Calculated properties

Calculations on CsKCd2Cl6 (space group Cmcm) with r2SCAN+rVV10 yield a quadrupole coupling size (K) of 1.08 MHz, a highest NQR line (K) of 0.553 MHz, a field gradient Vzz (Cd) of -18.4 ×10²¹ V/m² and a field gradient's asymmetry (Cd) of 0.05.
Calculations on niobium(II) sulfide (space group No. 8) with r2SCAN yield an energy of formation of -1.06 eV per atom.
Calculations on PtInGa$_{2}$ (space group No. 63) with r2SCAN yield an interband ε2 (3 eV) of 18 and an interband ε2 (5 eV) of 7.2.
With r2SCAN, we obtain for LaAu$_{10}$Zn$_{2}$ (space group No. 69) a states at the Fermi level of 0.28 per eV per atom.
Calculations on CaRhGa5 (space group P4/mmm) with r2SCAN yield a permittivity at 633 nm (ε1) of -11 and a permittivity at 633 nm (ε2) of 29.
With r2SCAN shifted to the HSE06 gap, we obtain for Na$_{2}$Zn$_{3}$SnP$_{4}$ (space group No. 8) a computed onset above band gap of 0.79 eV, an onset of direct absorption at 10 per μm of 2.69 eV, a direct absorption at 589 nm of 4.4 per μm and an efficiency of an ideal solar cell 0.5 μm thick by direct absorption of 21.3 %.
Calculations on SrAlF$_{6}$ (space group No. 166) with r2SCAN yield a resistivity times mean free path along worst axis of 156 ×10⁻¹⁶ Ω m² and a spin polarisation of current of -100 %.
Calculations on La$_{3}$Pt$_{2}$Sn$_{7}$ (space group No. 65) with r2SCAN yield an electrons per atom (filled shells, Sn 5s) of 1.4, a band centre from the Fermi level (filled shells, Sn 5s) of -7.51 eV, an electrons per atom (filled shells, Sn 5p) of 2.6 and a band centre from the Fermi level (filled shells, Sn 5p) of -2.99 eV.
With r2SCAN, we obtain for Y4Pd15Sb (space group P4/mmm) an energy of formation of -0.78 eV per atom.
With r2SCAN, we obtain for CuCdF$_{4}$ (space group No. 140) a shear modulus of 36.7 GPa, a Young's modulus of 98.5 GPa, a Poisson ratio of 0.34, a density of 5.73 g/cm³, a hydrostatic bulk modulus of 103 GPa and a universal anisotropy index of 0.19.
Calculations on RuRh$_{5}$Ga$_{6}$ (space group No. 71) with r2SCAN yield a unscreened plasma energy of free electrons of 4.42 eV, a least unscreened plasma energy over polarisations of 4.20 eV, a lowest plasmon of 19.47 eV, a sunlight absorbed by an opaque piece of 48 %, a daylight through a 10 nm film of 25 % and a width of hyperbolic range of 0.00 eV.
With r2SCAN+rVV10, we obtain for C32H24N6O2 (space group P-1) a volume of 9.2 Å³ per atom.